First-principles data

Q: What does ωB97X-D3(BJ) give for gaseous Si(SiH3)F3 (name: trifluoro(silyl)silane)?
A: The central Si partial charge (Hirshfeld) is 0.49 e, the silyl group charge (Hirshfeld) is 0.07 e and the Hirshfeld charge per F atom is -0.19 e.

Task: estimate the ωB97X-D3(BJ) result for gaseous Si(CH2SiMe3)Cl3⁻ (doublet, anion of: trichloro(trimethylsilylmethyl)silane).
Answer: central Si partial charge (Hirshfeld) 0.18 e, Hirshfeld charge on the trimethylsilylmethyl ligand -0.29 e, lowest Hirshfeld (stockholder) charge at any one chlorine centre -0.32 e, highest Hirshfeld charge on any Cl atom -0.24 e, Hirshfeld spin population on the central Si atom 0.54 and Hirshfeld spin population on the trimethylsilylmethyl ligand 0.06

Task: estimate the ωB97X-D3(BJ) result for gaseous SiMe3(NHSiMe3) (name: hexamethyldisilazane (HMDS)).
Answer: central Si partial charge (Hirshfeld) 0.42 e, Hirshfeld partial charge on each Me ligand -0.10 e and Hirshfeld charge on the trimethylsilylamido ligand -0.14 e

Task: estimate the ωB97X-D3(BJ) result for gaseous SiF2(OSiMe3)⁻ (singlet, anion of: difluoro(trimethylsiloxo)silicon).
Answer: central Si partial charge (Hirshfeld) 0.00 e, lowest Hirshfeld (stockholder) charge at any one fluorine centre -0.29 e, highest Hirshfeld charge on any F atom -0.28 e and Hirshfeld charge on the trimethylsiloxo ligand -0.42 e

Q: What does ωB97X-D3(BJ) give for gaseous SiH3(SiMe3) (name: (trimethylsilyl)silane)?
A: The central Si partial charge (Hirshfeld) is 0.17 e, the charge from Hirshfeld population analysis on each terminal H bound to the central Si is -0.08 e and the Hirshfeld charge on the trimethylsilyl ligand is 0.06 e.

Task: estimate the ωB97X-D3(BJ) result for gaseous SiMe2(SiMe3)⁻ (singlet, anion of: dimethyl(trimethylsilyl)silicon).
Answer: central Si partial charge (Hirshfeld) -0.22 e, Hirshfeld partial charge on each Me ligand -0.24 e and Hirshfeld charge on the trimethylsilyl ligand -0.30 e

Q: What does ωB97X-D3(BJ) give for gaseous SiF3(OSiH3) (name: trifluoro(siloxy)silane)?
A: The central Si partial charge (Hirshfeld) is 0.66 e, the Hirshfeld charge per F atom is -0.18 e and the Hirshfeld charge on the siloxo ligand is -0.12 e.

Q: What does ωB97X-D3(BJ) give for gaseous SiF3(OSiH3)⁺ (doublet, cation of: trifluoro(siloxy)silane)?
A: The central Si partial charge (Hirshfeld) is 0.75 e, the Hirshfeld charge per F atom is -0.14 e, the Hirshfeld charge on the siloxo ligand is 0.69 e, the Hirshfeld spin population on the central Si atom is 0.01, the per-atom F Hirshfeld spin population is 0.00 and the Hirshfeld spin population on the siloxo ligand is 0.99.